ML BiOBr on a HfTe2 electrode / r2SCAN+rVV10 with HSE06 band edges (remark: this method failed a lab check: a barrier's change between two contacts, against spectra) / φ_Bp: 3.093 eV
largely disordered Ti3Ba on amorphous HfO2 with 4.5 O/nm² between them / r2SCAN with HSE06 band edges (remark: a learned potential made the glass; doubtful) / φ_Bp: 4.601 eV